With r²SCAN+D3(BJ), we obtain for C₁₈H₄Cl₄As₄S₄ (P1̄) (at 1 GPa) a lowest zone-centre optic mode frequency (negative when imaginary) of 38.25 cm⁻¹. Calculations on Al8PAs3Sb4 (C2) (+1.5% uniaxial strain along [010]) with optB88-vdW yield an electron effective mass of 0.34 m0. With HSE06, we obtain for Al2Ge2TeSe (P2/m) a theoretical bandgap of 1.5 eV. With rVV10, we obtain for BTe₃O₃F₁₅ (P6₃/m) (-3% biaxial strain parallel to (0001)) a strain energy of 5.166 meV per atom and an average in-plane stress (tensile positive) of -2.173 GPa.